DFT results

Ti5V3B8C4 (space group R-3m); r2SCAN; cell volume per atom: 9 Å^3/atom
Rb2Te3 (space group Cmc21); r2SCAN+rVV10; incompressibility: 15 GPa